DFT results

Compound  Case  Method  Remark  Result
SiGe (F-43m) with Ga on 3.12% of the Si sites (7.3×10²⁰ cm⁻³)  ordered alloy, periodic array of neutral dopants, at the undoped r2SCAN lattice, no spin-orbit coupling  LAK on r²SCAN geometries  the same calculation in HSE06 missed its lab check  rigid-band m*$_{opt}$ of the dopant-free host at matched hole concentration 0.334 m₀; unscreened ħω_p (undoped host, rigid bands, same hole concentration) 1.74 eV
initially bare amorphous InGaZnO4, after replacing 1.7 O per nm² by 2 F each  1.16 nm² cell  r²SCAN+rVV10  one patch of a glass that a learned potential made  mean Bader charge before modification of surface In bonded to 1 F of the added atoms 1.88 e; mean QTAIM (Bader) atomic charge of surface In in the modified surface, 1 added F attached 1.94 e; starting mean length of the surviving In–O back bonds at surface In to which 1 added F will be bonded 2.101 angstrom; average length of the unbroken In–O back bonds after surface modification, for surface In atoms with 1 added F attached 2.086 angstrom
amorphous oxide with a metal composition of In:Ga:Zn = 5:1:3  O atom (bonded to 3 In and 1 Zn; 3.01 Å from the defect) at interstitial H (charge +1; as a hydroxyl; nearest metals Zn at 2.6 Å, In at 2.8 Å, Zn at 2.8 Å, In at 2.9 Å and Ga at 3.0 Å)  r2SCAN meta-GGA  not checked against measurements; a learned potential made the glass; includes a lasting rearrangement of the glass; without the cell's charged background, about 0.2 eV higher per unit of positive charge; with the core hole its sign may differ  initial-state O 1s core-level binding energy shift relative to the O average in the defect-free film -0.30 eV; ΔE$_{B}$(O 1s, initial state) with respect to the same site in the defect-free cell 0.07 eV
amorphous oxide with a metal composition of In:Ga:Zn = 2:2:1  O atom (bonded to 2 In and 1 Ga; 3.55 Å from the defect) at interstitial H (charge +1; as a hydroxyl; nearest metals Ga at 2.5 Å, Ga at 2.5 Å, In at 2.6 Å, Ga at 2.7 Å and In at 3.1 Å)  r2SCAN meta-GGA  such values missed their lab check; a learned potential made the glass  C_Q(¹⁷O) 5.91 MHz; η (EFG) 0.39